r2SCAN on r2SCAN+rVV10 geometries run on free-standing HfO₂ slab (parent phase: polar orthorhombic Pca21, orientation: (001), cation layers: 6), polar axis c, 1×2 cell, with 2 × (OH⁻ added on the positive face and H⁺ added on the negative face), doped with 2 In for Hf and 1 O vacancy per 52 Å² cell, dopants in the middle layers (remark: not checked against measurements) finished: solution energy (taking up bixbyite In2O3 and giving off monoclinic HfO2) = 0.115 eV per In